Calculated properties

Crystal, Space group, System, Functional, Remark, Result
AuGaO2, R-3m, at 10 GPa, MACE-MPA-0 (machine-learned potential), -, volume 11.8 Å³/atom
AlPTeZn, "R3m, no. 160", -, r2SCAN, -, density 4.321 g/cm³; mean distance to the nearest neighbour 2.424 Å; lattice constant a 4.057 Å; lattice constant c 20.30 Å; mean distance from the P site to its 4 nearest neighbours 2.407 Å
face-centered cubic Ir, -, "uniaxial ε_[111] = -2.25%, ε_⊥ = 0", MEAM (force field), -, "energy relative to the unstrained cell 17.31 meV/atom; uniaxial stress, positive in tension -17.93 GPa"
Al4As4GaSb, "I-4m2, no. 119", -, GFN1-xTB (tight binding), without LO-TO splitting, highest zone-center phonon frequency 379 cm-1
In2PbCl6, R3, -, PBEsol, without LO-TO splitting, highest zone-center phonon frequency 268 cm-1
Ge2SiSn, "P3m1, no. 156", -, HISS, -, volume 24.4 Å³/atom
Ba3La, "Cmmm, no. 65", -, LDA, -, volume 46.2 Å³/atom
GeIrSi3V3, "R3, no. 146", constrained to the Co3IrGeSi3 lattice, N12, -, density of states within about 0.2 eV of the Fermi level 0.766 states/eV per atom
Co6SiGe2, P-62m, -, PBEsol, -, net magnetic moment 0.55 μB/atom
AgAl2IO3, "Cm, no. 8", -, optB88-vdW, -, density of states within about 0.2 eV of the Fermi level 0.081 states/eV per atom
ScInAlN3, P3m1, -2.25% uniaxial strain along [1-100], PBEsol, -, "energy relative to the unstrained cell 6.141 meV/atom; uniaxial stress, positive in tension -8.149 GPa"
ZnHgO2, C2/c, "-4.5% biaxial strain in the (001) plane, other dimensions held", r2SCAN, -, static dielectric constant 12.7
Ga4AlAs5, I-4, -, PET-OMAD-S (machine-learned potential), -, shear modulus (Hill average) 37.08 GPa; Young's modulus (Hill average) 93.31 GPa; Poisson's ratio (Hill average) 0.258; Vickers hardness (empirical estimate) 5.599 GPa; longitudinal speed of sound in a polycrystal 4.788 km/s; transverse speed of sound in a polycrystal 2.734 km/s
Au4Rb4SSe2Te, "Imm2, no. 44", -, MACE-MPA-0 (machine-learned potential), -, volume 35.4 Å³/atom
InPdPtSc, "F-43m, no. 216", under biaxial strain of -2.4% in the (111) plane, MACE-MPA-0 (machine-learned potential), -, lowest optical phonon at the zone centre (negative if imaginary) 70.98 cm⁻¹
Mg5S4Te, "I-4m2, no. 119", under biaxial strain of -2% in the (001) plane, SG4, without LO-TO splitting, highest zone-center phonon frequency 395 cm-1
AlIn2N4Y, "Cmmm, no. 65", -, PBEsol, doubtful: two programs disagree under PBEsol, hole mass (harmonic mean over directions) 0.443 m_e
GaIn2P3, "I-4m2, no. 119", under biaxial strain of -2.25% in the (001) plane, vdW-DF2, doubtful: the gap is so narrow that the bands may be crossed or inverted, theoretical band gap 0.06 eV
SiY2Zn, "Amm2, no. 38", -, PET-MAD-S 1.6 (machine-learned potential), -, shear modulus (Hill average) 41.28 GPa; Young's modulus (Hill average) 102.0 GPa; Poisson's ratio (Hill average) 0.235; longitudinal speed of sound in a polycrystal 4.961 km/s; transverse speed of sound in a polycrystal 2.919 km/s; elastic Debye temperature 337.5 K
Ga2PoS4, "I4/m, no. 87", -, r2SCAN, -, volume 24.9 Å³/atom
Sb2Al3P5, I-4m2, at 3 GPa, LDA, without LO-TO splitting, highest zone-center phonon frequency 476 cm-1
Li2InBS4, I-4, -, HSE06+BSE, -, refractive index at 589 nm with excitons 2.474
Br2Cs2I4NaRh, "C2/m, no. 12", -, r2SCAN, -, mean distance from the Cs site to its 9 nearest neighbours 3.971 Å
GeSi, "P-4m2, no. 115", -, HSE06, -, theoretical smallest direct gap 1.060 eV
2H-Au, -, uniaxially strained by -0.5% along [11-20], SevenNet-0 (machine-learned potential), -, lowest optical phonon at the zone centre (negative if imaginary) 34.15 cm⁻¹
AgLaPt, "P4/nmm, no. 129", -, PBEsol, -, phonon-limited resistivity at 300 K 17.0 μΩ cm
O2PbV, "R-3m, no. 166", "uniaxial ε_[11-20] = +2%, ε_⊥ = 0", r2SCAN, "doubtful: the cells may be in different spin or electronic states, so their differences needn't come from the stated change; without LO-TO splitting", highest zone-center phonon frequency 498 cm-1
BaRh3Ga2, P6/mmm, -, WC, -, density of states within about 0.2 eV of the Fermi level 0.428 states/eV per atom
BeTe4Zn3, "P-43m, no. 215", -, HSE06, -, theoretical band gap 2.73 eV
TiIrAgGa, F-43m, -, PBEsol, -, formation energy -0.37 eV/atom
AuGa3Mg2, "Pmm2, no. 25", -, PET-OMat-S (machine-learned potential), doubtful: it relaxed to a cell whose proportions differ from the given one's by over 8%, bulk modulus 59 GPa
KRhSe2, "R-3m, no. 166", -, r2SCAN, -, volume 22.9 Å³/atom